According to r²SCAN+rVV10, an orthorhombic (Pca2_1) Hf0.5Zr0.5O2(001) ferroelectric capacitor with Ti-terminated TiN(111) electrodes at zero bias (8 cation planes thick, ordered alloy, rock-salt TiN strained to fit the film, abrupt single-domain model, polarization counted from cubic fluorite, with Pt in place of the metal of the electrode's first plane at its top interface, polarized away from the top interface, at the interface that the polarization points toward) (remark: not checked against measurements; an electrode reconstructed; the film became distorted at an interface; the film reconstructed here) has an interfacial Zr–Ti contact density (Zr in the film, Ti in the electrode) of 13.9 per nm², a shortest distance from a film zirconium atom to an electrode titanium atom of 2.93 Å and a mean separation of film Zr and electrode Ti atoms in contact across the interface of 3.40 Å.
According to r²SCAN+rVV10, an MFM capacitor of tetragonal (P4mm) PbZr0.5Ti0.5O3 (001) with its TiC(001) top and bottom electrodes shorted (16 cation planes thick, ending in (Zr,Ti)O2 below and PbO above, ordered alloy, rock-salt TiC strained to fit the film, abrupt single-domain model, polarized toward the top interface, at the interface that the polarization points away from) (remark: not checked against measurements; the electrode is strained by up to 7.7%) has an interfacial Zr–Ti contact density (Zr in the film, Ti in the electrode) of 12.6 per nm², a shortest distance from a film zirconium atom to an electrode titanium atom of 3.10 Å and a mean separation of film Zr and electrode Ti atoms in contact across the interface of 3.11 Å.